Simulation summary

Crystal	Symmetry	System	Theory	Result	experiment
8H-SiC	P63mc	-1% uniaxial strain along [1-100]	PBE	unit-cell edge length a 3.074 angstrom; unit cell dimension c 20.26 angstrom; volumetric mass density 3.194 g/cm^3; avg. NN distance rNN 1.885 angstrom; shortest C–neighbor distance in the first coordination shell 1.884 angstrom; first-shell C bond distance (max.) 1.902 angstrom	SiC (6H, P63mc): density = 3.22 g/cm³ (ceramic, commercial pressure-densified, proprietary additives); unstrained SiC (8H, P63mc): a = 3.079, c = 20.147 Å (300 K)
rock-salt MgS	No. 225	-	r2SCAN	volumetric mass density 2.674 g/cm^3; avg. NN distance rNN 2.596 angstrom; unit-cell edge length a 5.193 angstrom; mean distance between the magnesium site and the 6 closest atoms 2.596 angstrom	density = 2.68 g/cm³ (pycnometry), a = 5.19 Å (cF8)